First-principles data

| Compound | Symmetry | System | Method | Result |
|---|---|---|---|---|
| perovskite calcium ruthenium trioxide | - | +1.6% uniaxial strain along [100] | PBEsol | net magnetic moment 0.23 μB per atom |
| monoclinic SnSi<sub>3</sub>CGe<sub>3</sub> | Cm, no. 8 | -1.5% uniaxial strain along [010] | GFN1-xTB (tight binding) | volume 20.1 Å³ per atom |